{"formula": "Rh14CuZn", "sg": "P4/mmm", "xc": "r2SCAN", "resistivity–mean free path product along the worst axis [×10⁻¹⁶ Ω m²]": 10.2}
{"formula": "tetragonal YbCu2Si2", "sg": "I4/mmm", "xc": "r2SCAN", "EFG Vzz (Cu) [×10²¹ V/m²]": -0.87, "asymmetry parameter of the electric field gradient at Cu": 0.00, "magnitude of the Cu quadrupole coupling constant [MHz]": 4.61, "highest Cu NQR frequency [MHz]": 2.30, "EFG Vzz (Si) [×10²¹ V/m²]": 1.00, "asymmetry parameter of the electric field gradient at Si": 0.00}
{"formula": "monoclinic IrGa", "sg": "C2/m", "xc": "r2SCAN", "bare conduction-electron plasma energy Ep [eV]": 4.79, "smallest principal Drude plasma energy ħω_p [eV]": 3.15, "ħω of the lowest plasmon [eV]": 21.08, "quasi-static Q_LSPR (−ε1/ε2) at 633 nm": 0.06, "solar-weighted absorptance of an optically thick sample [%]": 45, "T_lum (film thickness 10 nm) [%]": 26}
{"formula": "hexagonal La3TiSb5", "sg": "P63/mcm", "xc": "r²SCAN+rVV10", "wavelength of the dip in R(λ) [nm]": 480, "R at the reflectance dip [%]": 45}